Compound  Space group  System  Theory  Remark  Result
PtCo₂Fe₃  P4/mmm  -  LDA  -  density of states within about 0.2 eV of the Fermi level 0.769 states/eV per atom; spin polarisation near the Fermi level -55.05 %; largest spin moment on one atom 2.849 μB
1T-HfSe₂  P3̄m1  two-dimensional structure, layer count 2  optB88-vdW  -  electron affinity 5.18 eV
TaW2N3  P31c  neutral Ta vacancy, 36-atom cell  PBEsol  -  density of states within about 0.4 eV of the Fermi level 0.364 states/eV per atom
Mo3Sb7  Im-3m  Sn substituting for Sb (7-fold site), 1 in 28  LDA  doubtful: it includes the strain energy of another functional's geometry  substitution energy 0.54 eV